formula; system; functional; remark; stable charge across the gap of Si [e]
SiO2 on (110)-oriented Si; Si dangling bond (backed by three Si, a centre of the Pb family) with added F near the interface, 0.9 Å from interface 2 on the Si side; r²SCAN; "one site in one model; shallow levels aren't counted; a lower structure may be missing"; 0.00
an O vacancy near the interface of HfSiO4 on Si(001); 4.4 Å into the amorphous HfSiO4 from interface 2, the lower (001) face of Si against HfSiO4, at a site bonded to 1 Hf + 2 Si; r²SCAN; "one site in one model; shallow levels aren't counted; includes a wider rearrangement of the stack"; 0.00
O interstitial close to the Si(001)/Si2N2O interface; 3.8 Å into the Si from interface 2, bonded to 2 Si at charge 0; HSE; "one site in one model; shallow levels aren't counted"; 0.00